Calculated properties

* Ru(0001) surface with a monolayer of hydrogen adsorbed at fcc hollow sites, C atom (in C12H33HfN4, which has no bond to the surface; bonded to 3 H and C; one of 4 alike) of reacted Hf(NEtMe)4 (turned into C12H33HfN4 (with H from the slab, with no bond to the surface)), coverage 0.63 per nm²: r²SCAN ΔSCF on r²SCAN+rVV10 geometries (remark: not checked against measurements; other products may be lower) initial-state part of the C 1s shift (relative to C bonded to 3 H and C in gaseous Hf(NEtMe)4, after adding the adsorbate-free surface's work function) 1.84 eV
* subsurface N migration toward the (100) surface of Cu, the most weakly bound atom of an adsorbed layer of 5.1 N atoms/nm² (3 per cell), with the others left on the surface, from its most stable site up to 2.15 Å deep to that on the surface: rev-vdW-DF2 + harmonic transition-state theory (remark: not checked against measurements) log10 of the rate constant in s⁻¹ (200 °C) 7.9, log10 of the rate constant in s⁻¹ (300 °C) 8.8, log10 of the rate constant in s⁻¹ (400 °C) 9.4
* hydroxylated (-111) surface of monoclinic HfO<sub>2</sub> with 2.3 terminal OH/nm² and 2.3 bridging OH/nm², band of the Hf-O stretch of OH bonded to two Hf (the lower in wavenumber of 2 such; one mode per cell) at the reacting site before the step O-HfCl3* + H2O → O-HfCl2(OH)* + HCl (earlier: HfCl4 binds at O-H and loses Cl as HCl), 1.3 nm² cell: GGA-PBEsol (remark: not checked against measurements; less sure, as it couples to atoms that were held) infrared intensity (per cell, field normal to the surface) 1.9 km/mol
* diamond (C), substitutional vanadium, charge -1, spin 1, about Td symmetry, nucleus: C with 4 C at 1.53 to 1.55 Å, 4.38 Å from the atom with the most spin, mean of 12 alike: DD-PBE0 on HSE06 geometries isotropic ¹³C hyperfine coupling a 0.80 MHz, axial ¹³C hyperfine coupling b (A∥ = a + 2b) 0.22 MHz, net spin on the atom (in its Voronoi cell) 0.000 electrons
* Si–N bond rupture upon H<sub>3</sub>PO<sub>4</sub> attack on the silicon nitride model compound SiF<sub>3</sub>-NHSiH<sub>3</sub> in aqueous media, no further explicit waters, etchant at 1 mol/L, associative path: r²SCAN-D4/SMD//B3LYP-D4 (remark: this method missed its lab check) Gibbs energy of the reactant complex relative to the separated reactants (25 °C) 19.9 kJ/mol, Gibbs energy of the first intermediate relative to the separated reactants (adduct, 25 °C) 17.1 kJ/mol, Gibbs energy of the second transition state relative to the separated reactants (H transfer, 25 °C) 20.3 kJ/mol, Gibbs energy of the second intermediate relative to the separated reactants (adduct, 25 °C) -15.9 kJ/mol, Gibbs energy of the third transition state relative to the separated reactants (Si-N breaks and H transfer, 25 °C) 18.5 kJ/mol, Gibbs energy of the product complex relative to the separated reactants (25 °C) -30.7 kJ/mol
* non-crystalline Ga-Zn oxide of metal composition Ga:Zn = 2:1, H on metal at an O vacancy holding one H (charge +1): LAK on r²SCAN geometries (remark: such values missed their lab check, which had only other elements; a learned potential made the glass; some sites include a lasting rearrangement of the glass) size of the quadrupole coupling C_Q of ²H (mean over the 11 sites where it's bonded to 1 Ga and 1 Zn) 0.077 MHz
* zinc-blende SiGe in F-43m, B on Si's site next to interstitial O, an ordered alloy, charge -1, C1 but nearly Cs symmetry, local vibrational mode: the highest of 6, mainly a stretch of Si-O: r²SCAN (remark: the structure may be metastable in r2SCAN) share of the mode's kinetic energy (on the defect's O) 0.77, share of the mode's kinetic energy (on a Si 1.60 Å from the defect's O) 0.22, angle of the motion from a ⟨111⟩ direction (for the defect's O) 3 degrees
* saddle point for gas-phase formation of Ti(GeH<sub>2</sub>Br)Br<sub>3</sub> from TiBr<sub>4</sub> and GeH<sub>2</sub> by insertion, singlet path: ωB97X-D3(BJ) magnitude of the imaginary frequency 118 cm-1, total Hirshfeld charge on the first reactant's atoms 0.17 e